DFT results

With DFT-r2SCAN, we obtain for V2Ir3Al (space group P4/mmm) a lattice parameter a of 2.799 Å, a lattice parameter c of 10.41 Å, a density of 14.36 g/cc, a ⟨dNN⟩ of 2.620 Å and a min. internuclear distance of 2.592 Å.
Calculations on the Br4FeTl (001) surface (space group No. 52) (film thickness 10.1 Å) with HISS (remark: not the ground state) yield a calculated energy band gap of 3.4 eV.